ωB97M-V//r²SCAN+rVV10 gives the reaction O-H* + TaCl5 → O-TaCl4* + HCl on methylated amorphous SiO2 with 2.8 Si-CH3/nm² and 1.4 OH/nm² (model of SiOCH) (lateral cell area: 1.45 nm²) (remark: r2SCAN+rVV10 missed its lab check on barriers; one patch of a glass that a learned potential made; the slab may have a lower form) an activation barrier from the adsorbed state of 0.76 eV and a TS energy relative to separated reactants of -0.30 eV.
HSE06-D3(BJ)//r²SCAN+rVV10 predicts that the reaction Ge2H6(g) → GeH3* + GeH3* (dissociative adsorption; the two halves go to facing atoms of two dimer rows) at whichever two nearby dimer atoms give the lowest path (bare Si and bare Si) on clean Si(001)-(2×1) under +1.5% biaxial strain (2.44 nm² slab cell) (remark: r2SCAN+rVV10 missed its lab check on barriers; a barrierless path may exist; a spin crossing wasn't calculated; the path was followed in a higher electronic state) has an activation energy from the adsorbed state of 0.36 eV, a transition state energy with respect to the isolated reactants of -0.26 eV, a reverse activation energy of 2.22 eV and an overall activation energy, largest rise from any state to a later one of 0.36 eV.